Simulation summary

non-crystalline SiO2 with free OH at an areal density of 1.4 nm⁻², etch step (*O)2SiF2 + HF(g) → (*O)SiF3 + *OH (HF breaking the Si-O back bond, with a neighbouring group of the surface as the proton's relay; once the site has reacted with 1 HF), fourfold-coordinated Si, initially 1.58/1.58 Å from its F neighbors and 1.59/1.60 Å from its O neighbors, 1.60 Å bond dissociates, 1.45 nm² simulation cell | rev-vdW-DF2//r2SCAN+rVV10 (remark: not checked against measurements; one patch of a glass that a learned potential made; one site of one small amorphous model; the surface is metastable, as it has a lower form) | binding energy of the reactant to the surface (negative if bound): -0.40 eV
Si(100)-(2×1), with one OH and one H on each dimer, and every OH on the same side of the row, reaction O-H* + SiH3(NiPr2) → O-SiH3* + HNiPr2 (first ligand exchange), 1.18 nm² cell | r2SCAN+rVV10 (remark: not checked against measurements) | initial-state adsorption energy ΔE_ads (negative if energetically favourable): -0.74 eV | E_rxn (non-interacting reactants to non-interacting products): -0.75 eV | reaction energy ΔE from non-interacting reactants to adsorbed products, desorption not included: -1.13 eV | energy of desorption of the volatile reaction product: 0.39 eV
hydrogen-passivated silicon (110) surface outside the reaction site, reaction SiH2Cl2(g) → SiHCl2* + H* (dissociative adsorption) at two bonded surface atoms (bare Ge and bare Ge), surface cell area 1.25 nm² | rev-vdW-DF2//r2SCAN+rVV10 (remark: not checked against measurements) | binding energy before reaction (negative if bound): -0.38 eV | E_rxn (product vs. separated reactants): -1.53 eV
AlN(10-10) with all outermost Al and N atoms singly capped by F and H respectively, etch step *AlF + HF(g) → *AlF-F + H (on 1 N) (HF splitting its H-F bond), 0.93 nm² supercell | r2SCAN+rVV10 (remark: not checked against measurements) | binding energy of the reactant to the surface (negative if bound): -0.57 eV | energy of reaction (infinitely separated reactants to product): -0.03 eV
non-crystalline Al2O3 with 7.2 F atoms per square nanometre, ligand transfer F* + Hacac → acac* + HF, which hands acac to a top Al atom (originally bonded to 2 O and 2 F), surface unit cell of 1.11 nm² | ωB97M-V//r2SCAN+rVV10 (remark: not checked against measurements; one patch of a glass that a learned potential made; the surface is metastable, as it has a lower form) | initial-state adsorption energy E_ads (negative values indicate binding): -1.76 eV | energy of the separated products relative to the separated reactants: -0.61 eV | final-state energy before desorption, relative to the separated reactants: -0.55 eV | energy to desorb the gaseous product: -0.05 eV | E_rxn for the most stable form of the surface found, isolated reactants to isolated products: -0.84 eV
bare TiN(100), reaction SiMe3Cl → SiMe3* + Cl* (dissociative adsorption), 1.16 nm² cell | r2SCAN+rVV10 (remark: not checked against measurements; its electronic state is in doubt) | binding energy before reaction (negative if bound): -0.70 eV
hydroxylated monoclinic-phase ZrO2 (-111), bridging OH site density 4.5 per nm², reaction (O)2Zr(NMe2)2* + H2O → (O)2Zr(NMe2)(OH)* + HNMe2 (co-reactant's ligand exchange; following O-H* + Zr(NMe2)4 → O-Zr(NMe2)3* + HNMe2 and then O-H* + O-Zr(NMe2)3* → (O)2Zr(NMe2)2* + HNMe2; the grafted Zr is bonded to four O of the surface), surface cell area 1.33 nm² | rev-vdW-DF2//r2SCAN+rVV10 (remark: not checked against measurements) | binding energy before reaction (negative if bound): -1.29 eV | reaction energy with both reactants and products at infinite separation: 0.02 eV | energy change from the separated reactants to the separated products, at the energetically preferred site found: -0.77 eV | product-complex energy relative to the separated reactants (products adsorbed, not yet desorbed): -1.29 eV | desorption energy of the volatile product: 1.31 eV
bare Ru(0001) facet, reaction MoO2Cl2 → MoO2Cl* + Cl* (dissociative adsorption), surface cell area 1.01 nm² | r2SCAN+rVV10 (remark: not checked against measurements) | binding energy before reaction (negative if bound): -3.69 eV | E_rxn (product vs. separated reactants): -3.60 eV | ΔE_rxn from the separated reactants to the product, at the most favourable site found: -4.21 eV
amorphous form of HfF4, ligand transfer F* + Si(CH3)4 → CH3* + SiF(CH3)3, which hands CH3 to a top Hf atom (originally bonded to 6 F), surface unit cell of 1.39 nm² | HSE06-D3(BJ)//r2SCAN+rVV10 (remark: not checked against measurements; one site of one small amorphous model) | initial-state adsorption energy E_ads (negative values indicate binding): -0.54 eV | energy of the separated products relative to the separated reactants: 0.66 eV | final-state energy before desorption, relative to the separated reactants: -0.29 eV | energy to desorb the gaseous product: 0.96 eV
H-covered GaN(000-1), reaction Ga(CH3)3(g) + H* → Ga(CH3)2* + CH4(g) (exchange with a surface group; the molecule's C atom bonds to the surface group's H atom, and the rest of the molecule stays on the surface) at a surface N atom, H on three top atoms in four, 1.05 nm² cell | rev-vdW-DF2//r2SCAN+rVV10 (remark: not checked against measurements) | binding energy before reaction (negative if bound): -1.52 eV | reaction energy with both reactants and products at infinite separation: -0.90 eV | product-complex energy relative to the separated reactants (products adsorbed, not yet desorbed): -1.05 eV | desorption energy of the volatile product: 0.14 eV
Cl-terminated Ge(111) (one Cl per surface Ge atom), etch step (*Ge)3GeCl + HF(g) → (*Ge)2GeClF + *GeH (HF breaking the Ge-Ge back bond), 1.25 nm² supercell | RPBE//r2SCAN+rVV10 (remark: not checked against measurements) | binding energy of the reactant to the surface (negative if bound): 0.02 eV | energy of reaction (infinitely separated reactants to product): 1.50 eV
(110)-oriented niobium with a clean surface, etch step HF(g) → F (on 3 Nb) + H (on 3 Nb) (HF breaking its H-F bond), surface unit cell of 1.23 nm² | r2SCAN+rVV10 (remark: not checked against measurements) | initial-state adsorption energy E_ads (negative values indicate binding): -0.42 eV | product energy with respect to the separated reactants: -2.79 eV
2×1-reconstructed clean Si(001), reaction AsH3(g) → AsH2* + H* (dissociative adsorption; AsH2 goes to the Si atom and H to the Sn atom) at the two atoms of one dimer (bare Si and bare Sn), surface cell area 2.36 nm² | r2SCAN+rVV10 (remark: not checked against measurements) | binding energy before reaction (negative if bound): -1.15 eV | E_rxn (product vs. separated reactants): -1.72 eV
(110)-oriented ZnF2 surface, ligand transfer F* + SiCl2(CH3)2 → Cl* + SiFCl(CH3)2, which hands Cl to a top Zn atom (originally bonded to 5 F), surface unit cell of 1.65 nm² | HSE06-D3(BJ)//r2SCAN+rVV10 (remark: not checked against measurements) | initial-state adsorption energy E_ads (negative values indicate binding): -1.05 eV | energy of the separated products relative to the separated reactants: -0.67 eV | final-state energy before desorption, relative to the separated reactants: -0.96 eV | energy to desorb the gaseous product: 0.29 eV
hydroxylated m-HfO2(-111), OH_t = 2.3 nm⁻² and OH_br = 2.3 nm⁻² (t = terminal, br = bridging), reaction Mo(CO)6 → Mo(CO)5* + CO (neutral ligand's displacement), surface cell area 1.31 nm² | HSE06-D3(BJ)//r2SCAN+rVV10 (remark: not checked against measurements; a more strongly bound state lies off this path) | binding energy before reaction (negative if bound): -0.98 eV
otherwise H-covered 4H-SiC(0001) with bilayer steps, reaction GeH4(g) → GeH3* + H* (dissociative adsorption; GeH3 goes to the C atom and H to the Si atom) at an atom of a step's edge and a top atom bonded to it (bare C and bare Si), 2.62 nm² cell | HSE06-D3(BJ)//r2SCAN+rVV10 (remark: not checked against measurements) | binding energy before reaction (negative if bound): -0.60 eV | E_rxn (product vs. separated reactants): -2.70 eV | ΔE_rxn from the separated reactants to the product, at the most favourable site found: -3.26 eV